r2SCAN+U predicts that MgMnF4 (Cmmm, No. 65) has a mean Bader charge (Mg) of 1.80 e, a mean Bader charge (Mn) of 1.66 e and a mean Bader charge (F) of -0.86 e.
r2SCAN+rVV10 shifted to the HSE06 gap predicts that Zr2I5Cl (Amm2) has an onset of direct absorption at 10 per μm of 1.34 eV and an efficiency of an ideal solar cell 0.5 μm thick by direct absorption of 18.9 %.
r²SCAN predicts that YbMgGa4 (P-6m2) has a states at the Fermi level per eV per atom of its element (Yb 5d) of 0.15, a states at the Fermi level per eV per atom of its element (Yb 4f) of 0.32, a states at the Fermi level per eV per atom of its element (Ga 4s) of 0.049 and a states at the Fermi level per eV per atom of its element (Ga 4p) of 0.13.
r²SCAN predicts that Mg2MoRu (P4mm, No. 99) has an electrons per atom (filled shells, Mo 4d) of 5.5, a band centre from the Fermi level (filled shells, Mo 4d) of -2.44 eV, an electrons per atom (filled shells, Ru 4d) of 7.5 and a band centre from the Fermi level (filled shells, Ru 4d) of -2.88 eV.